formula	symmetry	system	functional	remark	result	measured
BaRu4Sb12	Im-3	Mn substituting for Ru, 1 in 8	PBEsol+DMFT	-	max. long-lived d moment (PM state) 3.244 Bohr magnetons; max. d-shell μ_inst 3.423 Bohr magnetons	-
SrAuBi2	-	(100) film, about 7 Å thick (on the ordered crystal's own axes), with Ba for the outermost Sr	LDA	doubtful	mean density of states in a window of roughly ±0.2 eV centred on EF 0.600 states/eV per atom	-
LaYO2	R-3m	(11-20) surface, 13.4 Å film	rVV10	-	electron work function 2.63 eV	-
ZrAu3Al2	P63/mmc	platinum-for-gold substitution (Pt_Au) (11-fold site), sublattice concentration 1/18	LDA	-	mean density of states in a window of roughly ±0.4 eV centred on EF 0.421 states/eV per atom	-
GdSF	P4/nmm	bismuth-for-sulfur substitution (Bi_S), sublattice concentration 1/8	PBEsol	doubtful	M_tot per cell 56.56 Bohr magnetons; maximum local spin moment 6.899 Bohr magnetons	-
Mg4SnSb(101)	P4/mmm	d_slab = 15.7 Å	HSE06	-	calculated energy gap 0.00 eV	-
Mg2Ni3In	P63/mmc	-	LDA	-	mean density of states in a window of roughly ±0.4 eV centred on EF 0.684 states/eV per atom	-
CeNi2P2	I4/mmm	neutral vacancy on the phosphorus sublattice (V_P), vs. pure elements, 25 atoms/cell	HSE06	doubtful: it includes the strain energy of another functional's geometry	formation energy E_f 2.81 eV	-
Nb2AlC MAX phase	P63/mmc	-	r²SCAN	-	lattice parameter a 3.105 Å; cell parameter along the c axis 13.95 Å	a = 3.107, c = 13.888 Å (polycrystal, aluminium-poor samples)
Ni4GeSi	Pmn21	(100) surface, 7.5 Å film	PBEsol	-	mean density of states in a window of roughly ±0.2 eV centred on EF 0.667 states/eV per atom	-
Ta6Nb(10-11)	R-3	d_slab = 8.2 Å	HSE06	-	mean density of states in a window of roughly ±0.2 eV centred on EF 0.915 states/eV per atom	-
Ge5Si7	Pmm2	phosphorus-for-silicon substitution (P_Si) (site 3 of 7), sublattice concentration 1/28	r²SCAN	-	lattice parameter a 3.906 Å; b-axis length 3.921 Å; cell parameter along the c axis 16.51 Å; mean dopant-site bond length (CN = 4) 2.412 Å; change in average atomic volume -0.270 %	-
Cs4BeP2	R-3m	(11-20) surface, 14.9 Å film	r2SCAN+SOC	-	EA 1.31 eV	-
Ge6SiC(11-20)	R3m	d_slab = 3.8 Å	r²SCAN	-	E_vac − E_VBM 5.02 eV	-
NaMn3O6(100)	C2/m	d_slab = 9.4 Å	HSE06	-	magnetization M 1.00 μB per atom	-
Ta4W5(101)	I4/mmm	d_slab = 6.1 Å	HSE06	-	electron work function 4.07 eV	-
Y3CTe(100)	Cmcm	d_slab = 7.6 Å	HISS	doubtful: it includes the strain energy of another functional's geometry	surface formation energy 1.21 J/m2	-
AuAgF6	P312	neutral silver interstitial (Ag_i), vs. pure elements, 24 atoms/cell	vdW-DF	doubtful: it includes the strain energy of another functional's geometry	formation energy E_f -1.00 eV	-
Ti3IrO	I4/mcm	neutral vacancy on the titanium sublattice (V_Ti) (14-fold site), vs. pure elements, 30 atoms/cell	HSE06	doubtful: it includes the strain energy of another functional's geometry	formation energy E_f 2.15 eV	-
Y2AsSb	P63/mmc	(11-20) surface, 8.3 Å film	HSEsol	doubtful: this k-mesh is coarse for a metal	EA 3.85 eV	-
NbCr2Se6	C2/m	isolated sheet, 1-layer slab	rVV10	-	cleavage energy Ecl 0.50 J/m2	-
Mg2SeTe	P4/mmm	-	r²SCAN	-	ΔHf -1.17 eV per atom	-
ScAlO3	P21/m	-	PBEsol	without LO-TO splitting	highest optical phonon frequency at Γ 793 cm-1	-
ScPt2In(110)	Fm-3m	d_slab = 9.2 Å	vdW-DF3-opt1	-	electron work function 4.33 eV	-
TaMo	C2/m	-	PBEsol	-	mean density of states in a window of roughly ±0.2 eV centred on EF 0.635 states/eV per atom	-
WMo3	Pm-3n	neutral vacancy on the molybdenum sublattice (V_Mo), in the tungsten-rich limit, using a cell of 32 atoms	PET-MAD-S 1.6 (machine-learned potential)	-	formation energy E_f 3.56 eV	-
ScBiO4	Cmmm	-	HSE06	-	calculated energy gap 1.93 eV	-
ScIn	P4/mmm	zirconium-for-scandium substitution (Zr_Sc), sublattice concentration 1/16	r²SCAN	-	lattice parameter a 3.219 Å; cell parameter along the c axis 4.289 Å; mean dopant-site bond length (CN = 12) 3.156 Å; change in average atomic volume -0.186 %	-
Cd3HgZn4S8	Pm	neutral fluorine interstitial (F_i), vs. pure elements, 32 atoms/cell	r2SCAN+SOC	-	formation energy E_f -1.47 eV	-
Li2TeO4	P4122	-	evGW0@PBEsol	-	calculated energy gap 5.29 eV	-
WRhPt14	P4/mmm	neutral vacancy on the platinum sublattice (V_Pt) (site 4 of 5), vs. pure elements, 32 atoms/cell	PBEsol	-	formation energy E_f 1.23 eV	-
Ag3O	P-31m	-	r2SCAN+D4	-	mean density of states in a window of roughly ±0.4 eV centred on EF 0.169 states/eV per atom	-